orthorhombic Y₃BiO₇ (Cmcm, no. 63) was studied in r²SCAN, where its electron effective mass me* along the a direction equals 0.69 m_e, its electron effective mass me* along the b direction equals 0.71 m_e and its c-axis electron effective mass equals 0.80 m_e.

Within r²SCAN, orthorhombic V₂Co₃Pt₃ (Pmmm, no. 47) is found to have a formation enthalpy of -0.34 eV/atom.

Within r²SCAN, Ba2NiPt4Ge3 (P-4m2) is found to have a per-atom electron population of the occupied Ge(4s) states of 1.6, an occupied Ge 4s band center relative to the Fermi level of -8.81 eV, a per-atom electron population of the occupied Ge(4p) states of 3.0 and an occupied Ge 4p band center relative to the Fermi level of -3.56 eV.

tetragonal KCuC₂ (P4₂/mmc, no. 131) was studied in r²SCAN, where its effective mass of conduction electrons within the a–b plane equals 0.41 m_e and its c-axis electron effective mass equals 0.46 m_e.

monoclinic Na₃LiU₂Te₆ (C2/m, no. 12) was studied in r2SCAN+rVV10 shifted to the HSE06 gap, where its lowest photon energy with direct absorption coefficient α_dir ≥ 10 μm⁻¹ equals 1.58 eV and its ideal solar cell efficiency for a 0.5 μm thick absorber with direct absorption only equals 29.5 %.

Sc2Ga3Si2 (C2/m) was studied in r²SCAN, where its imaginary part of the interband dielectric function at 3 eV equals 21 and its imaginary part of the interband dielectric function at 5 eV equals 10.

Within r²SCAN, tetragonal Ni₂Sc₃B₂N₃ (I4/mmm, no. 139) is found to have a resistivity × MFP, worst axis of 33.4 ×10⁻¹⁶ Ω m².

Within r²SCAN, orthorhombic SrLaSi₂ (Cmcm, no. 63) is found to have a NN Si–Si separation of 2.45 Å, a minimum lanthanum–silicon bond distance d_min of 3.17 Å and a minimum strontium–silicon bond distance d_min of 3.30 Å.

Within r2SCAN+rVV10, tetragonal EuMnBi₂ (I4/mmm, no. 139) is found to have a per-atom electron population of the occupied Eu(5d) states of 1.7, a per-atom electron population of the occupied Eu(4f) states of 6.9, an occupied Eu 4f band center relative to the Fermi level of -0.21 eV, a per-atom electron population of the occupied Mn(3d) states of 5.5, an occupied Mn 3d band center relative to the Fermi level of -3.82 eV and a per-atom electron population of the occupied Bi(6s) states of 1.7.

Within r²SCAN, cubic CaMgAgZn (F4̄3m, no. 216) is found to have an avg. Bader charge (Ca) of 1.32 e, an avg. Bader charge (Mg) of 1.39 e, an avg. Bader charge (Ag) of -1.50 e and an avg. Bader charge (Zn) of -1.22 e.

Within r2SCAN+U, Zr11VO24 (Pmm2) is found to have a ⟨V_Bader⟩(Zr) of 9.9 Å3, a ⟨V_Bader⟩(V) of 7.4 Å3 and a ⟨V_Bader⟩(O) of 12.0 Å3.

La4N2Te2Se (C2/m) was studied in r2SCAN+rVV10, where its hole mass 3° off the bc-plane normal equals 0.32 m_e, its hole mass 3° off the c-axis equals 0.83 m_e and its mh* along b equals 4.6 m_e.

tetragonal MoMnGe (I4/mmm, no. 139) was studied in r²SCAN, where its Fermi-level DOS projected onto Mo 4d orbitals (per eV per Mo atom) equals 0.85, its Fermi-level DOS projected onto Mn 3d orbitals (per eV per Mn atom) equals 0.40, its Fermi-level DOS projected onto Ge 4s orbitals (per eV per Ge atom) equals 0.023 and its Fermi-level DOS projected onto Ge 4p orbitals (per eV per Ge atom) equals 0.11.

hexagonal Zr₄SiC₂Sb (P6̄m2, no. 187) was studied in r²SCAN, where its calculated Eg^SOC equals 0.00 eV.

Within r²SCAN, hexagonal Ta₄VS₈ (P6₃/mmc, no. 194) is found to have a Fermi-level DOS projected onto Ta 5d orbitals (per eV per Ta atom) of 0.68, a Fermi-level DOS projected onto V 3d orbitals (per eV per V atom) of 0.42 and a Fermi-level DOS projected onto S 3p orbitals (per eV per S atom) of 0.10.

Within r²SCAN, BaPdAgAu (R3m) is found to have an imaginary part of the interband dielectric function at 0.5 eV of 61, an imaginary part of the interband dielectric function at 0.75 eV of 18, an imaginary part of the interband dielectric function at 1 eV of 9.9, an imaginary part of the interband dielectric function at 1.25 eV of 7.8, an imaginary part of the interband dielectric function at 1.5 eV of 7.7 and an imaginary part of the interband dielectric function at 2 eV of 7.2.

monoclinic Na₄SnO₃ (Cc, no. 9) was studied in r²SCAN, where its per-atom electron population of the occupied Sn(5s) states equals 1.2, its centroid of the occupied Sn 5s PDOS (E_VBM = 0) equals -5.13 eV, its per-atom electron population of the occupied Sn(5p) states equals 1.6, its centroid of the occupied Sn 5p PDOS (E_VBM = 0) equals -2.54 eV, its per-atom electron population of the occupied O(2p) states equals 5.2 and its centroid of the occupied O 2p PDOS (E_VBM = 0) equals -2.07 eV.

rhombohedral Nb₃V₃Sn₂ (R32, no. 155) was studied in r²SCAN, where its shear modulus G equals 50.8 GPa, its modulus of elasticity in tension equals 137 GPa, its Poisson ratio equals 0.34, its D_calc equals 8.10 g/cm3, its bulk modulus of elasticity equals 146 GPa and its elastic anisotropy (universal index) equals 0.23.

Within r²SCAN, hexagonal MgPd₆Sb₂ (P6̄2m, no. 189) is found to have a density of states at the Fermi level with spin-orbit coupling of 0.35 per eV per atom.

monoclinic NaEr(SO₄)₂ (P2₁/m, no. 11) was studied in r2SCAN shifted to the HSE06 gap, where its b-axis refractive index at 589 nm equals 1.61, its refractive index at 589 nm in a direction 32° from the a axis equals 1.62 and its refractive index (589 nm, 40° from c) equals 1.67.

monoclinic Sc₈As₃Se₄ (C2/m, no. 12) was studied in r²SCAN, where its Fermi-level DOS projected onto Sc 3d orbitals (per eV per Sc atom) equals 0.75, its Fermi-level DOS projected onto As 4s orbitals (per eV per As atom) equals 0.003, its Fermi-level DOS projected onto As 4p orbitals (per eV per As atom) equals 0.073 and its Fermi-level DOS projected onto Se 4p orbitals (per eV per Se atom) equals 0.052.

Within r²SCAN, hexagonal WRu₃ (P6₃/mmc, no. 194) is found to have a real part of the dielectric function at 633 nm of 10 and an ε″(633 nm) of 37.

Within r²SCAN, hexagonal Sc₂Ni₇ (P6₃/mmc, no. 194) is found to have a logarithmic derivative of the magnetic moment with respect to volume of 2.21 and a bulk modulus of elasticity of 170 GPa.

orthorhombic Mg₁₄NiCoO₁₆ (Pmmm, no. 47) was studied in r2SCAN+U shifted to the HSE06 gap, where its n∞ equals 1.74, its ε∞ equals 3.03, its RI at 589 nm equals 1.76, its Δn (long-wavelength limit) equals 0.018, its double refraction for 589 nm light equals 0.021 and its constringence equals 52.

orthorhombic YAuGa₄ (Cmcm, no. 63) was studied in r²SCAN, where its plasma frequency ωp equals 4.72 eV, its r.m.s. Fermi speed equals 7.24 ×10⁵ m/s, its resistivity–mean free path product (ρλ) equals 17.2 ×10⁻¹⁶ Ω m², its smallest intraband plasma frequency equals 4.22 eV, its ħω_p (max) equals 4.95 eV and its ρλ along the most favorable axis equals 16.0 ×10⁻¹⁶ Ω m².

Within r2SCAN+SOC, monoclinic SrPdGeO₅ (C2/c, no. 15) is found to have a valence-band spin-splitting energy of 0.00 meV, a valence-band spin-splitting coefficient α of 0.00 eV Å, a SOC-induced conduction-band spin splitting of 0.00 meV and a SOC-induced spin-splitting parameter α (conduction band) of 0.00 eV Å.

Within r2SCAN+rVV10, triclinic C₈H₆ClN₃O₂S₄ (P1̄, no. 2) is found to have a minimum carbon–chlorine bond distance d_min of 1.71 Å and a minimum carbon–sulfur bond distance d_min of 1.72 Å.

Within r²SCAN, rhombohedral Ti₂Pt₃Cu₃ (R32, no. 155) is found to have a formation enthalpy of -0.60 eV/atom.

monoclinic NbW₃Mo₆ (P2₁/m, no. 11) was studied in r²SCAN, where its V/N equals 15.9 A^3/atom.

tetragonal La₂Ni₄AuSn₃ (P4̄m2, no. 115) was studied in r²SCAN, where its avg. Bader charge (La) equals 1.58 e, its avg. Bader charge (Ni) equals -0.46 e, its avg. Bader charge (Au) equals -0.81 e and its avg. Bader charge (Sn) equals -0.17 e.

Pt6GaSi (I-42m) was studied in r²SCAN, where its density of states at the Fermi level with spin-orbit coupling equals 0.58 per eV per atom.

Within r²SCAN, Fe4PdAl5 (P4/mmm) is found to have a logarithmic derivative of the magnetic moment with respect to volume of 2.24 and a bulk modulus of elasticity of 121 GPa.